Computed values

With HSE06, we obtain for GaLiSSe (Cc, No. 9) a calculated Eg^dir of 3.62 eV and a calculated fundamental gap including spin–orbit effects of 3.58 eV.
With r²SCAN with spin–orbit coupling, we obtain for Zr2OsPdSb2 (I-42d) a valence-band spin splitting of 0.00 meV and a conduction-band spin splitting of 0.00 meV.
Calculations on AgGaPd4 (Cmmm, No. 65) with r2SCAN yield a ratio of absorption cross-section to particle volume for a small sphere suspended in water at wavelengths of 400 to 700 nm of 21 μm²/μm³ and a ratio of absorption cross-section to particle volume for a small sphere suspended in water at wavelengths of 700 to 1350 nm of 5.0 μm²/μm³.
Calculations on As2GdLaO2Zn2 (P4mm, No. 99) with r²SCAN shifted to the HSE06 gap yield a static refractive index n(0) of 2.97, a high-frequency dielectric constant ε∞ of 8.84, a n at 589 nm of 3.32, a long-wavelength refractive-index anisotropy of 0.174, a birefringence at 589 nm of 0.297 and a direct absorption onset at α = 1 μm⁻¹ of 2.44 eV.
Calculations on SrAg8In3 (R3m) with r2SCAN yield a V/N of 21 Å3/atom.
Calculations on Al6IrSi2 (P-62m, No. 189) with r2SCAN yield a ρλ figure of merit along the worst transport axis of 26.1 ×10⁻¹⁶ Ω m².
Calculations on CP2S3Sc6 (C2/m, No. 12) with r2SCAN yield a N(EF) of 0.30 per eV per atom.
Calculations on CaGa2O4 (Pbcm, No. 57) with r2SCAN yield a ΔE(VB1–VB2) of 0.00 eV.
With r2SCAN, we obtain for Ir2PdSn4 (R-3m, No. 166) a N(EF) of 0.40 per eV per atom.
Calculations on ordered Mg0.5Hg0.5O (C2/c, No. 15) with r²SCAN with spin–orbit coupling yield a r2SCAN gap with SOC of 2.43 eV.
Calculations on P4Rh4Y3 (Immm, No. 71) with r2SCAN yield a N(EF) of 0.37 per eV per atom.
Calculations on Ag2FO3P (C2/c, No. 15) with r2SCAN yield an electron occupation of the 2p subshell per fluorine atom of 5.5 and a band center ε_2p − E_VBM of occupied F states of -6.54 eV.
Calculations on C7H15N3O6 (P1, No. 1) with HSE06 yield a calculated Eg^dir of 6.34 eV and a calculated fundamental gap including spin–orbit effects of 6.31 eV.
Calculations on As2Co3O8 (P21/c, No. 14) with r²SCAN+U yield a CBM effective mass of 0.40 m0.
With r2SCAN, we obtain for Cu3LaSe3 (P-31m, No. 162) a density-of-states mass of conduction electrons of 2.1 m0, a conduction band effective density of states Nc at 300 K of 7.6e+19 cm⁻³, a spacing of the two lowest CBs of 0.16 eV, a hole mass of 0.65 m0, a hole DOS effective mass of 1.2 m0 and a 300 K effective density of valence-band states NV of 3.4e+19 cm⁻³.
Calculations on CaLaO6V2 (Pm, No. 6) with r²SCAN+U yield an electron occupation of the 2p subshell per oxygen atom of 5.0 and a band center ε_2p − E_VBM of occupied O states of -4.35 eV.